First-principles data

* gaseous CaH2, name: calcium dihydride: r²SCAN-D4//ωB97X-D3(BJ) (remark: not checked against measurements) vertical ionization energy 7.56 eV, adiabatic ionization energy (the cation is rearranged) 5.93 eV, vertical electron affinity 0.36 eV, adiabatic electron affinity 0.75 eV, anion vertical detachment energy 0.82 eV
* gaseous Cr(CO)4, name: tetracarbonylchromium: PBE0-D3(BJ)//ωB97X-D3(BJ) vertical ionization energy 8.03 eV
* gaseous B(O)H, name: hydridooxoboron: PBE0-D3(BJ)//ωB97X-D3(BJ) (remark: not checked against measurements) vertical ionization energy 13.47 eV, adiabatic ionization energy 13.08 eV
* gaseous SnMe3, name: trimethyltin: r²SCAN-D4//ωB97X-D3(BJ) (remark: not checked against measurements) vertical ionization energy 7.24 eV, adiabatic ionization energy 6.40 eV, vertical electron affinity 0.81 eV, adiabatic electron affinity 1.51 eV, anion vertical detachment energy 1.86 eV
* gaseous AlH(NH3), name: amminehydridoaluminium: CCSD(T)//ωB97X-D3(BJ) (remark: not checked against measurements) vertical ionization energy 6.90 eV, adiabatic ionization energy 6.59 eV
* gaseous Hf(NMe2)3(NEtMe), name: tris(dimethylamido)(ethylmethylamido)hafnium: B2GP-PLYP-D3(BJ)//ωB97X-D3(BJ) (remark: not checked against measurements) vertical ionization energy 7.47 eV, adiabatic ionization energy 6.86 eV
* gaseous Ge(OEt)3, name: triethoxogermanium: ωB97M-V//ωB97X-D3(BJ) (remark: not checked against measurements) vertical ionization energy 8.11 eV, adiabatic ionization energy 6.75 eV, vertical electron affinity 1.59 eV, adiabatic electron affinity 2.68 eV, anion vertical detachment energy 3.47 eV
* gaseous ICN, name: cyanogen iodide: CCSD(T)//ωB97X-D3(BJ) vertical ionization energy 10.83 eV, adiabatic ionization energy 10.79 eV